trigonal ordered Cd0.5Zn0.5Te in P3m1, (0001)-plane biaxial strain: +0.75%; GGA-PBE (remark: without LO-TO splitting); highest optical phonon frequency at Γ: 164 1/cm
monoclinic In3BN4 in Cm; GFN1-xTB (tight binding) (remark: without LO-TO splitting); highest optical phonon frequency at Γ: 867 1/cm
rhombohedral BiCuTe2 in R3m; LDA (remark: without LO-TO splitting); highest optical phonon frequency at Γ: 205 1/cm
delta′-NbN; GGA-PBEsol (remark: without LO-TO splitting); highest optical phonon frequency at Γ: 662 1/cm
Si3Ge5 in P-43m, -0.5% biaxial strain in the (001) plane; GFN1-xTB (tight binding) (remark: without LO-TO splitting); highest optical phonon frequency at Γ: 330 1/cm
trigonal Nb2W in P-3m1, (0001)-plane biaxial strain: +1%; PET-OMAD-S (machine-learned potential) (remark: without LO-TO splitting); highest optical phonon frequency at Γ: 187 1/cm
trigonal CrZrSb2 in P-3m1; SevenNet-l3i5 (machine-learned potential) (remark: not the ground state; without LO-TO splitting); highest optical phonon frequency at Γ: 197 1/cm
tetragonal ordered Hf0.75Ti0.25O2 in P-4m2; GGA-PBEsol (remark: without LO-TO splitting); highest optical phonon frequency at Γ: 706 1/cm